## lead tin oxide (PbSnO2) (space group #129), free-standing 2D crystal, 3 layers thick
PBE+D3(BJ) results
calculated bandgap energy: 0.94 eV